Calculated properties

Crystal & Space group & Theory & Remark & Mean electron effective mass [electron masses] \\
\hline
ordered Cd0.2Zn0.8Te & R3m, #160 & HISS & - & 0.12 \\
Pb2Bi2STe4 & R3m, #160 & r2SCAN & - & 0.36 \\
KZnAuSe2 & Cmme & r2SCAN & - & 0.35 \\
ordered GaSe0.75S0.25 & P63mc, #186 & HSE06+D3(BJ) & - & 0.38 \\
Al4P3As & P3m1 & rev-vdW-DF2 & - & 0.34 \\
ordered Ga2Te2.5Se0.5 & P1, #1 & r2SCAN & - & 0.28 \\
CaPdO3 & P6322 & SCAN+rVV10 & doubtful & 2.00 \\
Mg6HfO8 & Fm-3m, #225 & r2SCAN & - & 0.38 \\
chalcopyrite zinc silicon nitride & - & LDA & - & 0.37 \\
Mg3BeS4 & R-3m & PBEsol & - & 0.38 \\
Ba4RhAsBr2 & P2/m, #10 & r2SCAN & - & 0.52 \\
CsRbSrTe2O8 & R3m, #160 & TASK & - & 0.68 \\
NaInGeO4 & I-4 & MS-PBEl & - & 0.42 \\
YCs2BiSeS3 & Pm, #6 & r2SCAN+rVV10 & - & 0.39 \\
Li2Mg2SbAs & P4mm, #99 & TASK & doubtful & 0.39 \\
CsYIn2BrCl5 & P1 & HISS & - & 0.93 \\